r2SCAN+rVV10 gives F₂₀Li₃Mn₄Na (No. 88) a calculated band gap of 2.1 eV.

HSEsol predicts that Al₂Se₃ (No. 36) has a calculated band gap of 2.9 eV. In the lab, Al2Se3 (wurtzite, P63mc) shows a band gap of 3.1 eV (298 K).

HSEsol gives NaAgS (Pnma) a calculated band gap of 1.0 eV.

DFT (r2SCAN) gives Na5TlIn2Ga2 (I-4) a calculated band gap of 0.0 eV.

hybrid DFT (HSE06) gives ClPbS (No. 12) a calculated band gap of 2.1 eV.

r2SCAN+rVV10 gives ClCu₆I₅ (No. 156) a calculated band gap of 1.5 eV.

hybrid DFT (HSE06) gives AlCuP₂Se₆ (No. 159) a calculated band gap of 2.2 eV.

hybrid DFT (HSE06) predicts that Rb4CO2(C2O4)2 (P2/m) has a calculated band gap of 4.7 eV.

DFT (r2SCAN) gives F₂KMoO (No. 123) a calculated band gap of 1.2 eV.

DFT (r2SCAN) gives As₄Cu₃La₃ (No. 220) a calculated band gap of 0.7 eV.

hybrid DFT (HSE06) predicts that Ba₃CaSe₄ (No. 164) has a calculated band gap of 2.4 eV.

hybrid DFT (HSE06) gives BiCaSc₃Te₄ (No. 10) a calculated band gap of 0.0 eV.